Simulation summary

formula	space group	method	calculated bandgap [eV]	lab value
Pd$_{13}$Zn$_3$	Amm2	r2SCAN	0.0	-
NaCl-type yttrium monotelluride	-	r2SCAN	0.0	band gap = 0 eV (a metal, no gap)
TiCuAl	Imma	PBEsol	0.0	-
Mo$_2$Co$_3$Si	P6$_3$/mmc	r2SCAN	0.0	-
ScTe	P63/mmc	r2SCAN+rVV10	0.0	-
Sc$_3$Zr$_2$Si$_3$	P6$_3$/mcm	r2SCAN	0.0	-
Tl$_2$ZnCl$_8$	C2/m	HSE06	3.0	-
V$_2$AlN	P6$_3$/mmc	r2SCAN+rVV10	0.0	-
pyrite-type CdSe2	Pa-3	HSE06	1.5	-
Cu$_2$BeSiTe$_4$	I$\bar{4}$	HSE06	1.4	-
Sc3AgN	I4/mcm	r2SCANh	0.0	-
CaCuN	P42/mmc	HSE06	1.4	-
CrCu$_3$Si$_8$P$_{12}$	P1	HSEsol	0.6	-
Ca$_2$TiSnO$_6$	P2$_1$/c	HSE06	4.1	-
NaZn$_2$O(BO$_3$)	P2$_1$/c	r2SCAN	2.8	-
Sr$_8$LuMn$_{15}$Sb$_{16}$	Cm	r2SCAN+rVV10	0.0	-